Simulation summary

stack of pseudomorphic Si0.5Ge0.5 on Si(001), interface #2 by DFT-HSE06 (remark: not checked against measurements) => conduction band offset (CBM of Si less that of Si0.5Ge0.5) -0.12 eV